Simulation summary

compound  symmetry  method  direct absorption edge (α = 1 μm⁻¹) [eV]  calculated onset–gap separation (E_onset − E_gap) [eV]  direct absorption edge (α = 10 μm⁻¹) [eV]  direct contribution to the absorption coefficient at 589 nm [per μm]  ideal solar conversion efficiency of a 0.5 micron thick PV cell without phonon-assisted absorption [%]
InIBr  C2  r2SCAN+rVV10 shifted to the HSE06 gap  3.20  0.48  3.41  0.00  2.3
C48H20Cl4  P-1  r2SCAN+rVV10 shifted to the HSE06 gap  2.76  0.09  2.76  0.00  6.0
Ba2Y2CuPtO8  Pnma  r2SCAN shifted to the HSE06 gap  2.80  0.02  2.89  0.00  7.0
C9H14N2O2  P-1  r2SCAN+rVV10 shifted to the HSE06 gap  6.00  0.07  6.05  0.00  0.0